PBE0-D3(BJ)/SMD//B3LYP-D4 gives the aqueous cleavage of the Si-O bond of Si(CH3)2-O in the ring Si(CH3)2O(SiH2O) (a cluster model of a low-k organosilicate) by F⁻ (1 M etchant, 3 more waters treated explicitly, associative channel) (remark: this method missed its lab check) a Gibbs free energy barrier at 25 °C (largest rise from the reactants or any preceding minimum) of 40.3 kJ mol⁻¹ and a per-bond log10 TST rate (rate in s⁻¹) for 1 M etchant at T = 25 °C of 5.7.
ωB97M-V/SMD//B3LYP-D4 gives the reaction of H3O⁺(aq) with the AlN model cluster AlF2(H2O)-NHAl(OH)2(H2O) that hydrolyzes the Al–N bond (explicit solvation by 3 extra waters, 1 molar etchant, hydrolytic mechanism) (remark: this method missed its lab check; the metal has fewer neighbors than in many solids, so may react far more easily than its film; the metal may hold too few waters; ωB97M-V's barriers on metals are below measured ones; forms with a further bridge, which can be much lower, were left out) a Gibbs free energy barrier at 25 °C (largest rise from the reactants or any preceding minimum) of 62.5 kJ mol⁻¹ and a per-bond log10 TST rate (rate in s⁻¹) for 1 M etchant at T = 25 °C of 1.8.
ωB97M-V/C-PCM//B3LYP-D4 predicts that the aqueous cleavage of the Si-O bond of SiH3-OH by water (helped by H3PO4) (3 further explicit waters, etchant at 1 mol/L, associative path) (remark: this method missed its lab check) has a Gibbs free energy barrier at 25 °C (largest rise from the reactants or any preceding minimum) of 59.1 kJ mol⁻¹ and a per-bond log10 TST rate (rate in s⁻¹) for 1 M etchant at T = 25 °C of 2.4.
ωB97M-V/SMD//B3LYP-D4 predicts that H3O⁺-assisted Si–O bond cleavage by H3PO4 in the low-k organosilicate cluster model Si(OSiH3)2(CH3)-OSiH3 in aqueous solution (reactants plus 3 explicit H2O, preformed etchant complex conc. 1 M, direct non-adduct route) (remark: this method missed its lab check) has a Gibbs free energy barrier at 25 °C (largest rise from the reactants or any preceding minimum) of 79.0 kJ mol⁻¹ and a log10(k_Eyring/s⁻¹) per bond at 25 °C with 1 mol/L pre-associated etchant of -1.0.
ωB97M-V/C-PCM//B3LYP-D4 gives the oxidative attack of H2O2 on the In–P bond of the In(OH)2(H2O)–PH2 cluster model of InP in water (2 extra explicit H2O, [etchant] = 1 M, multistep oxidation pathway) (remark: this method missed its lab check; B3LYP-D4 and ωB97M-V disagree, so the saddle may be misplaced; probably too high, as this functional overestimates saddles with a long O-O bond; the metal has fewer neighbors than in many solids, so may react far more easily than its film; the metal may hold too few waters; ωB97M-V's barriers on metals are below measured ones) a Gibbs free energy barrier at 25 °C (largest rise from the reactants or any preceding minimum) of 128.7 kJ mol⁻¹ and a per-bond log10 TST rate (rate in s⁻¹) for 1 M etchant at T = 25 °C of -9.7.
LC-ωPBE-D3(BJ)/SMD//B3LYP-D4 predicts that rupture of the Si-O bond of Si(OH)2-O in cyclic Si(OH)2O(SiH2O)3 by H2F3⁻ in water, Si(OH)2O(SiH2O)3 serving as a cluster model of SiO2 (1 M etchant, 3 more waters treated explicitly, associative channel) (remark: this method missed its lab check) has a Gibbs free energy barrier at 25 °C (largest rise from the reactants or any preceding minimum) of 47.5 kJ mol⁻¹ and a per-bond log10 TST rate (rate in s⁻¹) for 1 M etchant at T = 25 °C of 4.5.
LC-ωPBE-D3(BJ)/SMD//B3LYP-D4 predicts that the aqueous cleavage of the Ti-O bond of Ti(OH)3-OSi(OH)3 (a cluster model of a silicate of Ti) by H2O2 (keeping its O-O bond) (3 further explicit waters, etchant at 1 mol/L, a path on which the metal first binds the new group) (remark: this method missed its lab check; the metal has fewer neighbors than in many solids, so may react far more easily than its film; the metal may hold too few waters; ωB97M-V's barriers on metals are below measured ones; forms with a further bridge, which can be much lower, were left out) has a Gibbs free energy barrier at 25 °C (largest rise from the reactants or any preceding minimum) of 38.3 kJ mol⁻¹ and a per-bond log10 TST rate (rate in s⁻¹) for 1 M etchant at T = 25 °C of 6.1.
PBE0-D3(BJ)/SMD//B3LYP-D4 predicts that Si-Ge bond oxidation by H2O2 + HF in water (SiGe, cluster model Si(GeH3)3-GeH3) (3 additional explicit water molecules, 1 M preassociated etchant, single-step oxidation) (remark: this method missed its lab check; ωB97M-V's barriers for Ge and SiGe are far above those from measured etch rates) has a Gibbs free energy barrier at 25 °C (largest rise from the reactants or any preceding minimum) of 134.5 kJ mol⁻¹ and a log10(k_Eyring/s⁻¹) per bond at 25 °C with 1 mol/L pre-associated etchant of -10.8.
DLPNO-CCSD(T)/CBS//B3LYP-D4 plus ωB97M-V/SMD solvation gives aqueous-phase scission of the indium–arsenic bond in In(OH)2(H2O)-AsH2 (a molecular model for InAs) by the OH⁻ ion (1 M etchant, no further explicit water, hydrolysis) (remark: this method missed its lab check; the metal has fewer neighbors than in many solids, so may react far more easily than its film; the metal may hold too few waters; with so few waters the barrier may be far off; ωB97M-V's barriers on metals are below measured ones) a Gibbs free energy barrier at 25 °C (largest rise from the reactants or any preceding minimum) of 106.9 kJ mol⁻¹ and a per-bond log10 TST rate (rate in s⁻¹) for 1 M etchant at T = 25 °C of -5.9.